Task: estimate the r2SCAN+rVV10 result for N:ZrO2 (antipolar Pbca, N on 3.12% of anion sites, compensating V_O on 1.56% of O sites) (clamped to the polar phase's (001) plane at -2% biaxial strain, in its own lowest orientation, Zr32O61N2 cell).
Answer: mean Bader net atomic charge on zirconium 2.67 e, mean Bader net atomic charge on oxygen -1.35 e and mean Bader net atomic charge on nitrogen -1.68 e

Q: What does r2SCAN+rVV10 give for ZrO2, tetragonal, S.G. P42/nmc, 12.5% of cation sites occupied by Ce (clamped to the polar phase's (111) plane at 0% biaxial strain, in its own lowest orientation, one quasi-random Zr28Ce4O64 cell)?
A: The mean Bader net atomic charge on zirconium is 2.69 e.